Formula & System & Method & Remark & Result \\
\hline
Ga$_2$O$_3$ in the amorphous phase & O atom (bonded to 3 Ga; 3.65 Å from the defect) at an O vacancy holding one H (charge -1; as H on metal; the missing O was bonded to 3 Ga; nearest metals Ga at 1.4 Å, Ga at 1.5 Å, Ga at 2.6 Å, Ga at 2.8 Å and Ga at 3.4 Å) & DFT-r2SCAN & such values missed their lab check; a learned potential made the glass; the structure isn't a minimum in HSE06; metals trap two of the electrons & ¹⁷O quadrupolar coupling constant C_Q 6.49 MHz; electric field gradient asymmetry parameter 0.26 \\
amorphous In-Ga-Zn oxide (In:Ga:Zn = 1:2:1) & O atom (bonded to 1 In, 1 Ga and 2 Zn; 2.36 Å from the defect) at an O vacancy holding one H (charge -1; as H on metal; the missing O was bonded to 1 In, 1 Ga and 1 Zn; nearest metals Ga at 1.6 Å, Zn at 1.7 Å, In at 2.5 Å, Zn at 3.2 Å and Ga at 3.2 Å) & DFT-r2SCAN & such values missed their lab check; a learned potential made the glass; metals trap two of the electrons, and in HSE06 such forms are almost never as stable as charge +1; the sign means little, as η is near 1 & ¹⁷O quadrupolar coupling constant C_Q -1.81 MHz; electric field gradient asymmetry parameter 0.91 \\
amorphous InZnO_x (In/Zn = 1/5) & O atom (bonded to 4 Zn at 1.97 to 2.00 Å), pristine structure from quench run 5 & HSE06 on r²SCAN geometries & such values missed their lab check; a learned potential made the glass; the sign means little, as η is near 1 & ¹⁷O quadrupolar coupling constant C_Q 2.18 MHz \\
amorphous In-Ga-Zn oxide (In:Ga:Zn = 5:1:6) & O atom (bonded to 3 In and 1 Zn; 2.99 Å from the defect) at an O vacancy with one H 2.7 Å away (charge -1; as H on metal; the missing O was bonded to 1 In, 1 Ga and 1 Zn; the metals nearest to the vacant site are Ga at 1.6 Å, Zn at 1.7 Å, In at 2.3 Å, Zn at 3.2 Å and Zn at 3.7 Å) & LAK on r²SCAN geometries & such values missed their lab check; a learned potential made the glass; it may ionize in a larger cell; metals trap two of the electrons, and in HSE06 such forms are almost never as stable as charge +1 & ¹⁷O quadrupolar coupling constant C_Q 3.82 MHz \\
amorphous In-Ga-Zn oxide (In:Ga:Zn = 2:3:1) & O atom (bonded to 2 Ga and 1 Zn; 3.03 Å from the defect) at an O vacancy with one H 6.0 Å away (charge -1; as H on metal; the missing O was bonded to 1 In and 2 Ga; the metals nearest to the vacant site are In at 2.0 Å, Zn at 2.3 Å, Ga at 2.5 Å, Ga at 3.0 Å and In at 3.1 Å) & LAK on r²SCAN geometries & such values missed their lab check; a learned potential made the glass; it may ionize in a larger cell; metals trap two of the electrons, and in HSE06 such forms are almost never as stable as charge +1 & ¹⁷O quadrupolar coupling constant C_Q 4.55 MHz \\
In-Ga-Zn oxide (amorphous, 1:3:6 metal atomic ratio) & O atom (bonded to 1 In, 1 Ga and 2 Zn; 3.75 Å from the defect) at interstitial H (charge -1; as a hydroxyl; nearest metals Zn at 2.5 Å, Zn at 2.6 Å, In at 2.7 Å, In at 2.8 Å and In at 3.1 Å) & LAK on r²SCAN geometries & such values missed their lab check; a learned potential made the glass; metals trap two of the electrons, and in HSE06 such forms are almost never as stable as charge +1 & ¹⁷O quadrupolar coupling constant C_Q -1.57 MHz \\
amorphous InGaO_x (In/Ga = 3/1) & O atom (bonded to 3 In and 1 Ga; 2.91 Å from the defect) (the higher in coupling of 2 such) at an O vacancy holding one H (charge +1; as H on metal; the missing O was bonded to 4 In; nearest metals In at 2.2 Å, In at 2.4 Å, In at 2.6 Å, In at 2.7 Å and Ga at 2.9 Å) & HSE06 on r²SCAN geometries & such values missed their lab check; a learned potential made the glass & ¹⁷O quadrupolar coupling constant C_Q 3.04 MHz \\
In-Ga-Zn oxide (amorphous, 3:2:1 metal atomic ratio) & O atom (bonded to 2 In and 1 Ga; 3.20 Å from the defect) at an O vacancy (charge +2; the missing O was bonded to 4 In; nearest metals In at 2.4 Å, In at 2.4 Å, In at 2.6 Å, In at 2.7 Å and Ga at 3.3 Å) & HSE06 on r²SCAN geometries & such values missed their lab check; a learned potential made the glass; includes a lasting rearrangement of the glass & ¹⁷O quadrupolar coupling constant C_Q 6.10 MHz \\
amorphous GaZnO_x (Ga/Zn = 5/1) & O atom (bonded to 3 Ga; 3.83 Å from the defect) at interstitial H (charge +1; as a hydroxyl; nearest metals Ga at 2.4 Å, Zn at 2.6 Å, Ga at 2.6 Å, Zn at 3.1 Å and Ga at 3.1 Å) & HSE06 on r²SCAN geometries & such values missed their lab check; a learned potential made the glass; includes a lasting rearrangement of the glass & ¹⁷O quadrupolar coupling constant C_Q 6.17 MHz \\
amorphous Ga-Zn oxide (Ga:Zn = 2:1) & O atom (bonded to 3 Ga; 3.39 Å from the defect) at interstitial H (charge -1; as a hydroxyl; nearest metals Ga at 2.4 Å, Ga at 2.4 Å, Ga at 2.6 Å, Ga at 2.9 Å and Ga at 3.0 Å) & HSE06 on r²SCAN geometries & such values missed their lab check; a learned potential made the glass; metals trap two of the electrons; includes a lasting rearrangement of the glass & ¹⁷O quadrupolar coupling constant C_Q 5.05 MHz \\
amorphous InGaO_x (In/Ga = 1/5) & O atom (bonded to 1 In and 2 Ga; 3.82 Å from the defect) at an O vacancy holding two H (charge +2; as one H on metal and a hydroxyl; the missing O was bonded to 1 In and 2 Ga; nearest metals Ga at 1.8 Å, Ga at 1.9 Å, In at 2.5 Å, Ga at 3.2 Å and Ga at 3.6 Å) & HSE06 on r²SCAN geometries & such values missed their lab check; a learned potential made the glass & ¹⁷O quadrupolar coupling constant C_Q 5.37 MHz \\
In-Ga-Zn oxide (amorphous, 2:1:3 metal atomic ratio) & O atom (bonded to 1 In, 1 Ga and 1 Zn; 2.89 Å from the defect) at an O vacancy holding one H (charge -1; as H on metal; the missing O was bonded to 2 In, 1 Ga and 1 Zn; nearest metals In at 1.8 Å, In at 2.2 Å, Ga at 2.4 Å, Zn at 2.8 Å and Zn at 3.4 Å) & HSE06 on r²SCAN geometries & such values missed their lab check; a learned potential made the glass; it may ionize in a larger cell; metals trap two of the electrons, and in HSE06 such forms are almost never as stable as charge +1; includes a lasting rearrangement of the glass & ¹⁷O quadrupolar coupling constant C_Q -2.36 MHz \\